Calculated properties

Within rev-vdW-DF2, the band of the O-H stretch of hydrogen-bonded OH bonded to Si (one mode per cell) at the reacting site before the step O-Hf(OMe)3* → O-HfH(OMe)2* + H2C=O (earlier: Hf(OMe)4 monomer binds at O-H and loses OMe as MeOH) on α-cristobalite SiO2(101) with 4.9 single silanols per nm² (1.6 nm² cell) is found to have an average length of the stretching bonds of 0.992 Å.
Within r2SCAN-D4//ωB97X-D3(BJ), the reactant complex (RC) of the gas-phase abstraction reaction Zr(N(CH3)2)4 + OH → Zr(CH3NCH2)(N(CH3)2)3 + H2O (doublet) (remark: not checked against measurements) is found to have a H_rel (298 K, separated reactants as zero) of -252.0 kJ/mol.
Within transition-state theory on HSE06-D3(BJ)//r2SCAN+rVV10, the reaction O-Al(OMe)2* + H2O → O-Al(OH)(OMe)* + MeOH (co-reactant's ligand exchange; following O-H* + Al(OMe)3 → O-Al(OMe)2* + MeOH; the grafted Al is bonded to one O and two OH of the surface) on hydroxylated α-Al2O3(0001), with 15.3 bridging OH per nm² (1.37 nm² cell) (remark: r2SCAN+rVV10 missed its lab check on barriers; the products lie above the transition state) is found to have a log10 of the barrier-crossing rate in s⁻¹ per vacant site from the gas phase at 100 °C and 1 Torr of 5.0, a log10 of the barrier-crossing rate in s⁻¹ per vacant site from the gas phase at 200 °C and 1 Torr of 4.3, a log10 of the barrier-crossing rate in s⁻¹ per vacant site from the gas phase at 300 °C and 1 Torr of 3.9, a log10 of the barrier-crossing rate in s⁻¹ per vacant site from the gas phase at 400 °C and 1 Torr of 3.7, a decadic logarithm of the unimolecular rate constant (s⁻¹) for reaction of the adsorbed complex at 100 °C of 8.6 and a decadic logarithm of the unimolecular rate constant (s⁻¹) for reaction of the adsorbed complex at 200 °C of 9.5.
A Co dopant on a Hf site in HfSiO4 [No. 141] (net spin 4 μB at charge -1 and 3 μB at charge -2) was studied in DD-r2SCAN (remark: a real capture probably passes through an excited state; such barriers missed their lab check, and real ones can be far lower), where its activation barrier for capture of a hole at charge -2, Marcus model equals 0.96 eV.
An In atom (bonded to 5 O; 3.56 Å from the defect) at an O vacancy (charge 0; the missing O was bonded to 3 In; nearest metals In at 1.7 Å, In at 2.1 Å, In at 3.4 Å, In at 3.6 Å and In at 3.8 Å) in a-InZnO (In:Zn = 2:1) was studied in r2SCAN (remark: such values missed their lab check, which had only other elements; a learned potential made the glass; it may ionize in a larger cell), where its C_Q(¹¹⁵In) equals -161 MHz and its quadrupole asymmetry parameter η equals 0.14.
Within RPBE on rescaled r2SCAN geometries, O migration by the interstitial mechanism in MoP [P-6m2] (remark: not checked against measurements) is found to have a classical (001) in-plane migration barrier (no ZPE) of 2.12 eV and a diffusion barrier in the (001) plane with r2SCAN zero-point correction of 2.10 eV.
the gas-phase ligand exchange via proton transfer Al(CH3)2Cl + CH3C(O)OH → Al(CH3C(O)O)(CH3)Cl + CH4 was studied in transition-state theory with Eckart tunneling on r2SCAN-D4//ωB97X-D3(BJ) (remark: the same calculation in ωB97M-V missed its lab check on rates; in ωB97M-V at 300 °C it's limited by collisions, so only an upper bound; overstated, as the saddle lies below the reactants), where its decadic logarithm of the reaction rate constant in cm³ per molecule per second at 100 °C in the high-pressure limit equals -9.4, its decadic logarithm of the reaction rate constant in cm³ per molecule per second at 200 °C in the high-pressure limit equals -9.4, its decadic logarithm of the reaction rate constant in cm³ per molecule per second at 300 °C in the high-pressure limit equals -9.3 and its decadic logarithm of the reaction rate constant in cm³ per molecule per second at 400 °C in the high-pressure limit equals -9.3.
the aqueous [Ba(C3H2O4)(H2O)6] complex (dodecahedral, singlet, ligand bound by 2 carboxyl O; ligand, in any protonation state: malonate) was studied in ωB97M-V/SMD//B3LYP-D4 with 12 explicit outer waters, where its sum of IAO charges on the outer-shell water molecules equals -0.03 e.
Within HSE06, interstitial As in zinc-blende ZnS [F-43m] (with the pure elements as reservoirs) (remark: a lower state may be missing; the guest may have taken a host atom's site; not checked against measurements) is found to have a formation energy E_f of the defect with charge +3 for a Fermi level at the top of the valence band of 1.38 eV and a formation energy E_f of the defect with charge +2 for a Fermi level at the top of the valence band of 2.03 eV.
Within r2SCAN, Ru [No. 194] (in shear on (11-22) along [-1-123], other stresses relaxed) (remark: this method missed its lab check; in r2SCAN an instability sets in before the peak) is found to have an ideal shear strength (ISS) taken as the first peak in true stress of 24.8 GPa and a ratio of ideal shear strength to shear modulus of 0.113.
One O atom captured by the N monovacancy in TiTaN2 [No. 141] (O next to 3 Ta and 3 Ti and 2 N) was studied in r2SCAN (remark: not checked against measurements; the real crystal is probably full of vacancies, unlike this ideal one), where its interstitial O–vacancy binding energy without zero-point correction (positive = attractive) equals 3.95 eV and its interstitial O–vacancy binding energy including zero-point energy (positive = attractive) equals 4.01 eV.
Within PBEsol on r2SCAN+rVV10 geometries, a short-circuited Ru(0001)/HfO2(111)/Ru(0001) capacitor with a polar Pca2_1 film (6 cation planes thick, hcp Ru strained to fit the film, abrupt single-domain model, polarization counted from cubic fluorite, with 1/2 O added for each outermost cation at its top interface, polarized toward the top interface) (remark: the same calculation in HSE06 missed its lab check) is found to have a Φ_n (P pointing away from the interface) of 1.93 eV, an electron injection barrier at the electrode to which the polarization points of 2.44 eV, a hole barrier height for polarization directed away from the interface of 2.49 eV and a hole injection barrier at the electrode to which the polarization points of 1.99 eV.
the aqueous cleavage of the Si-N bond of Si(OH)3-NH2 (a cluster model of silicon nitride) by water (helped by H3PO4) (3 further explicit waters, etchant at 1 mol/L, associative path) was studied in DLPNO-CCSD(T)/CBS//B3LYP-D4 plus ωB97M-V/SMD solvation (remark: this method missed its lab check; another of the molecules may react from a side branch more easily; ωB97M-V's Si-N barriers are far below those from measured etch rates), where its Gibbs free energy of activation ΔG‡ at 25 °C for the greatest climb from the reactants or any previously reached minimum equals 34.5 kJ/mol and its per-bond log10 TST rate (rate in s⁻¹) for 1 M etchant at T = 25 °C equals 6.8.
Within PBEsol on rescaled r2SCAN geometries, a freestanding [100]-oriented nanowire, 0.92 nm in diameter, of HfSi2 [No. 63] (15 atoms per repeat, as Hf5Si10) (remark: this method missed its lab check on elements' work functions; partly reconstructed from the ideal cut) is found to have a workfunction ϕ of 3.99 eV.
the reaction Al(Me-amd)(C2H5)2* → Al(Me-amd)(C2H5)* + C2H5* on Al/Sc-terminated Al3Sc(111) (Me-amd: N,N'-dimethylacetamidinate) was studied in harmonic transition-state theory on r2SCAN+rVV10//rev-vdW-DF2 (remark: the same calculation in rev-vdW-DF2 missed its lab check on barriers), where its log10 of the probability of reaction per surface impingement from the gas at 300 °C equals -0.5.
Al(CH3)3 adsorbed on Al-terminated θ-CuAl2(001) precovered with 1.1 iPr-amd per nm² (1.83 nm² cell, iPr-amd: N,N'-diisopropylacetamidinate) was studied in r2SCAN+rVV10//rev-vdW-DF2 (remark: the same calculation in rev-vdW-DF2 missed its lab check on clean surfaces), where its adsorbate binding energy (negative = attractive) equals -1.15 eV.